Q: What does r²SCAN+rVV10 give for PuIBrF (space group R3m)?
A: The effective mass of electrons is 19.00 m_0.

Task: estimate the r²SCAN+U result for K2UTaO6 (space group Fm-3m).
Answer: effective mass of electrons 2.30 m_0

Task: estimate the r²SCAN result for SrY₂O₄ (space group #63).
Answer: effective mass of electrons 0.73 m_0

Q: What does r²SCAN+rVV10 give for AgIn3As2S2 (space group P-4m2)?
A: The effective mass of electrons is 0.05 m_0.